Simulation summary

When the reaction [C6H4N3]* + Mo(CO)6 → [C6H4N3]Mo(CO)5* + CO at a full inhibitor layer of benzotriazole (bound by benzotriazole → C6H4N3* + ½ H2; 5.0 per nm²), less one molecule per cell, on bare TiN(100) slab (in-plane cell area 1.78 nm²) is calculated with r2SCAN+rVV10 (remark: not checked against measurements; from a constrained structure, not a true saddle), the transition-state energy (relative to the separated reactants) is 3.94 eV and the activation barrier (from the adsorbed state) is 4.33 eV.